DFT results

Formula & Symmetry & Theory & Result \\
\hline
Sr$_5$Ge$_2$ & #15 & r²SCAN & shear modulus 14.1 GPa; Young's modulus 35.1 GPa; Poisson ratio 0.25; density 3.64 g/cm³; hydrostatic bulk modulus 23.2 GPa; universal anisotropy index 0.59 \\
KTl$_2$InCl$_6$ & #148 & HSE06 & calculated band gap 4.76 eV \\
CaP$_2$O$_6$ & #14 & HSE06 & calculated band gap 7.56 eV \\
Ti2CoB2 & Cmmm & r²SCAN & elastic constant (C11) 492 GPa; elastic constant (C12) 72.2 GPa; elastic constant (C13) 118 GPa; elastic constant (C22) 385 GPa; elastic constant (C23) 129 GPa; elastic constant (C33) 368 GPa \\